Calculated properties

Task: estimate the HSE result for AgAuScY [P4mm, #99].
Answer: calculated band gap 0.00 eV

Q: What does r²SCAN give for Sn4Si2Ge5N [P1, #1] (middle pair) (remark: doubtful: the cells may differ in a second way, such as a distortion that only some of them made, so their differences needn't come from the stated change)?
A: The pair interaction energy (negative = attractive) is -1.451 eV.

Q: What does r²SCAN give for TiV3Ru2Si4 [Amm2]?
A: The V/N is 13.6 Å³ per atom.

Task: estimate the HSE result for Sb2AsS2 [C2/m, #12].
Answer: calculated largest energy gap near the Fermi level 0.630 eV and calculated energy separation between the highest filled and lowest empty states 0.630 eV